Calculated properties

formula & system & theory & remark & net per-cycle Ni growth at 200 °C [atoms/nm²] & net per-cycle Si growth at 200 °C [atoms/nm²] \\
\hline
thermal ALD of NiSi on Ni/Si-terminated NiSi(111) from NiCp(NO), then SiH2I2 & doses: 10 Pa for 2 s then 100 Pa for 10 s, with 5 s purges & a mean-field microkinetic model on optB88-vdW//rev-vdW-DF2 (worse than guessing on published processes) & this model missed its lab check; the model has no sink for the precursor's carbon, so any that stays limits growth; some by-products' volatility is assumed; saturation is unsure, as dense layers rebuild the surface; no growth of NiSi, with solid SiO2 favoured; that may be false, as this functional puts deposition too far uphill & 0.015 & 0.024 \\